DFT results

regular carbon-carbon bond close to the polar-face 4H-SiC/SiO2 interface in model 4, 1.1 Å into the 4H-SiC from interface 1, the Si face, (0001), of 4H-SiC against SiO2, at a site bonded to 1 C + 3 Si
functional: HSE06 hybrid DFT
remark: one site in one model; shallow levels aren't counted; the defect moves or rebonds away from this site
stable charge with the Fermi level at the VBM of 4H-SiC: 2 e
stable charge with the Fermi level at the CBM of 4H-SiC: 0.00 e